First-principles data

[HISS] Pd4Ag3Au (space group R-3m, rhombohedral): density of states within about 0.4 eV of the Fermi level = 0.310 states/eV per atom, energy of mixing from PdAg and PdAu in the R-3m structure = -12.55 meV/atom
[BEEF-vdW] RuRhPt4Al6 (space group I4/mmm): density of states within about 0.4 eV of the Fermi level = 0.289 states/eV per atom
[OFR2] AlB2-type ScB2 (space group P6/mmm): density of states within about 0.4 eV of the Fermi level = 0.287 states/eV per atom
[GGA-PBEsol] Si2SnGe (space group Fmm2, orthorhombic): density of states within about 0.4 eV of the Fermi level = 0.077 states/eV per atom, highest zone-centre vibration of the computed cell = 449.4 cm⁻¹
[HSE06] ZrTa2Rh9 (space group P-3m1, trigonal), +2% uniaxial strain parallel to [11-20]: density of states within about 0.4 eV of the Fermi level = 0.417 states/eV per atom, energy relative to the unstrained cell = 7.086 meV/atom, uniaxial stress, positive in tension = 7.716 GPa
[r²SCAN] ZrScAg2Ga2 (space group C2/m, monoclinic): density of states within about 0.4 eV of the Fermi level = 0.632 states/eV per atom, highest zone-centre vibration of the computed cell = 241.6 cm⁻¹, energy of mixing from ScAgGa and ZrAgGa in the P63/mmc structure = 2.555 meV/atom
[GGA-PBEsol] PdGaSn (space group F-43m): density of states within about 0.4 eV of the Fermi level = 0.356 states/eV per atom, highest zone-centre vibration of the computed cell = 184.4 cm⁻¹
[r²SCAN] In5GaS8 (space group I-4, tetragonal), pressure: 8 GPa: density of states within about 0.4 eV of the Fermi level = 0.170 states/eV per atom
[HSE06] MoGeO2 (space group C2/m, monoclinic), in the unit cell of MoSnO2: density of states within about 0.4 eV of the Fermi level = 0.314 states/eV per atom, largest spin moment on one atom = 1.793 μB
[PBEsol+SOC] Co2HfV (space group P4/mmm): density of states within about 0.4 eV of the Fermi level = 1.069 states/eV per atom, largest spin moment on one atom = 1.116 μB, largest orbital moment on one atom, in size = 0.053 μB
[r²SCAN] CdPbGe2P4 (space group I-4, tetragonal): density of states within about 0.4 eV of the Fermi level = 0.139 states/eV per atom, highest zone-centre vibration of the computed cell = 368.7 cm⁻¹
[r2SCAN+D3(BJ)] Pt4S2Se5Te (space group P3m1, trigonal): density of states within about 0.4 eV of the Fermi level = 0.248 states/eV per atom
[r²SCAN] HfTaPt10 (space group C2/m, monoclinic): density of states within about 0.4 eV of the Fermi level = 0.700 states/eV per atom, highest zone-centre vibration of the computed cell = 183.6 cm⁻¹, energy of mixing from TaPt5 and HfPt5 in the Cmmm structure = -0.144 meV/atom
[GGA-PBEsol] Ca3InPd4 (space group Im-3m, cubic): density of states within about 0.4 eV of the Fermi level = 0.388 states/eV per atom, shear modulus (Hill average) = 20.18 GPa, Young's modulus (Hill average) = 55.80 GPa, highest zone-centre vibration of the computed cell = 239.2 cm⁻¹, energy of mixing from CaPd and InPd in the Pm-3m structure = -34.53 meV/atom, Poisson's ratio (Hill average) = 0.382
[GGA-PBEsol] CsRb3H4Po4 (space group Imm2, orthorhombic): density of states within about 0.4 eV of the Fermi level = 0.431 states/eV per atom
[HSE06] In3GaN2Sb2 (space group Cm, monoclinic): density of states within about 0.4 eV of the Fermi level = 0.110 states/eV per atom